Computed values

gaseous As(SiMe3)Cl2⁻, doublet, anion of: dichloro(trimethylsilyl)arsine; ωB97X-D3(BJ); Hirshfeld charge on the As atom: -0.01 e; Hirshfeld charge on the trimethylsilyl ligand: -0.19 e; least positive Hirshfeld charge on one Cl atom: -0.41 e; most positive Hirshfeld charge on one Cl atom: -0.40 e; Hirshfeld spin population on the As atom: 0.77; Hirshfeld spin population on the trimethylsilyl ligand: 0.09
isolated system of one neutral sodium atom and one neutral silver atom, pair energy minus the sum of the isolated-atom energies, lowest state found; scalar-relativistic Hartree-Fock (remark: not checked against measurements); interaction energy (0.2 Å apart): 9490.7 eV; interaction energy (0.25 Å apart): 5829.7 eV; interaction energy (0.3 Å apart): 3822.1 eV; interaction energy (0.35 Å apart): 2654.7 eV; interaction energy (0.4 Å apart): 1912.3 eV; interaction energy (0.45 Å apart): 1385.9 eV
Ti at the Σ27 (115)[1-10] symmetric tilt grain boundary in fcc Cu, most stable site, one solute atom per 1.00 nm²; r2SCAN; shortest Ti-Cu distance from the solute: 2.55 Å; Bader charge of the Ti solute: 1.41 e; Voronoi volume of the Ti solute: 13.2 Å³
amorphous InGaZnO4, Zn atom (bonded to 4 O; to 3 O without the defect; 2.62 Å from the defect) at an O vacancy (charge +2; the missing O was bonded to 1 Ga and 2 Zn; nearest metals Zn at 1.9 Å, Ga at 2.1 Å, Zn at 2.6 Å, Zn at 2.8 Å and Zn at 3.3 Å); LAK on r2SCAN geometries (remark: such values missed their lab check; a learned potential made the glass); quadrupole coupling C_Q of ⁶⁷Zn: -30.1 MHz